Computed values

We ran PBE+D3(BJ) on Sn4S7Se in #8 and found that its computed lowest direct band-gap energy E_dir is 1.121 eV.

We ran HSE06 on NaLi2Sc3N3Cl3 in Cm (+1.2% biaxial strain in the (010) plane) and found that its computed lowest direct band-gap energy E_dir is 4.835 eV.

We ran GW (G0W0 from PBE) on ZnHgS2 in #156 and found that its computed lowest direct band-gap energy E_dir is 0.907 eV.

When high-temperature clinoenstatite (magnesium metasilicate) is calculated with LDA, the computed lowest direct band-gap energy E_dir is 4.944 eV. Measurements on MgSiO3 (enstatite, Pbca) find a band gap of 8.8 eV (300 K, normal-incidence specular reflectance).

We ran PBEsol on InNaClBr in #99 and found that its computed lowest direct band-gap energy E_dir is 2.413 eV.

We ran GFN1-xTB (tight binding) on Ge5Si3 in #156 (+1.2% biaxial strain in the (0001) plane) and found that its computed lowest direct band-gap energy E_dir is 0.315 eV.

We ran LDA on ZrCe2O6 in #164 and found that its computed lowest direct band-gap energy E_dir is 1.733 eV.

When SnHf2SiO8 in #2 (-0.5% biaxial strain in the (010) plane) is calculated with HSE06@PBE, the computed lowest direct band-gap energy E_dir is 4.893 eV.

When a sheet of TlGaTe2 (+1.5% uniaxial strain in its plane, at right angles to a shortest lattice vector) is calculated with HSE06@PBE, the computed lowest direct band-gap energy E_dir is 1.221 eV.

We ran HSE06@PBE on SnGe3Se2S2 in #6 (+1.5% biaxial strain in the (001) plane) and found that its computed lowest direct band-gap energy E_dir is 1.586 eV.

We ran HSE06 on HfTiPb2O6 in #99 and found that its computed lowest direct band-gap energy E_dir is 3.222 eV.

When Pb2Cs2Cl3IBr2 in #25 (+1% biaxial strain in the (001) plane) is calculated with PBEsol0, the computed lowest direct band-gap energy E_dir is 2.952 eV.